* Pd2Sc3Zn3 (No. 189): MACE-MPA-0 (machine-learned potential) lowest optical phonon frequency at Γ (imaginary shown as negative) 63.07 1/cm
* ordered Cd0.875Hg0.125S (No. 156), neutral antisite Hg on the Cd sublattice (Hg_{Cd}) (site 7 of 7), 48-atom cell, from the pure elements: r2SCAN defect formation energy 1.21 eV
* FePt3 (No. 123), Ga atom occupying a Pt lattice site (Ga_{Pt}) (site 2 of 2), 1 in 24: r2SCAN DOS near E_F (about ±0.4 eV) 0.656 states/eV per atom, total spin moment m_s of the cell 0.090 μB, largest on-site spin moment 3.631 μB
* Cr3P3TaTi2 (No. 38): PBEsol calculated energy band gap 0.00 eV
* ordered Y3Ta0.5Nb0.5O7 (No. 12): DD-PBE0 calculated width of the largest electronic gap close to E_F 5.287 eV, calculated HOMO-LUMO gap 5.287 eV
* PdRu4Si5 (No. 123): PET-OMat-S (machine-learned potential) lowest optical phonon frequency at Γ (imaginary shown as negative) 46.22 1/cm
* Co5Mn3 (No. 25): MEAM (force field) average volume per atom 11.4 Å^3/atom
* Cu4Ga4Sr (No. 87), (100) facet, 8.3 Å film: PET-OMat-S (machine-learned potential) E_surf 0.83 J m⁻²
* AlMo3NbW (No. 8): PET-OMat-S (machine-learned potential) VRH shear modulus G 80.22 GPa, VRH-averaged elastic modulus E 213.1 GPa, largest normal-mode wavenumber at the simulation cell's Brillouin-zone center 306.5 1/cm, mixing enthalpy with respect to C2/m Mo4WAl and C2/m Nb4WAl 1.256 meV per atom, ν_VRH 0.328, aggregate compressional wave velocity V_P 5.571 km s⁻¹
* Au, substitutional Ir impurity (Ir_{Au}), 1 in 27: PBEsol (remark: doubtful) DOS near E_F (about ±0.4 eV) 0.305 states/eV per atom
* Mo2SeTe3 (Cm), sheet, 1 layer: HSE06 (remark: doubtful) E_vac − E_VBM 5.46 eV
* BCV3 (No. 63): MACE-MPA-0 (machine-learned potential) formation enthalpy -0.59 eV atom⁻¹
* ordered Ba0.5Sr0.5Mg2 (No. 216), neutral Ba self-interstitial (Ba_{i}), 24-atom cell, from the pure elements: HSE06 (remark: doubtful: it includes the strain energy of another functional's geometry) defect formation energy 2.42 eV
* RuZr5 (No. 12): r2SCAN shortest interatomic distance d_min 2.729 Å
* Ir5RhTi2 (No. 139): WC DOS near E_F (about ±0.4 eV) 0.774 states/eV per atom
* thortveitite-type Ca2As2O7 (C2/m), (110) surface, 5.5 Å film: r2SCAN (remark: doubtful: the cells may differ in a second way, such as a distortion that only some of them made, so their differences needn't come from the stated change) calculated lowest direct band-gap energy E_dir 4.431 eV